Cl-covered Si(111) with one Cl adsorbed on each first-layer Si atom, recoil ejection of SiCl from the surface, COM kick to SiCl along the outward normal, E_recoil = 8.435 eV, 3 Si-Si bonds to slab, group's Si at depth 2.06 Å from topmost atom, A_cell = 1.15 nm², T = 0 K, one run
functional: r2SCAN molecular dynamics
potential energy change at 140.08 fs: 6.80 eV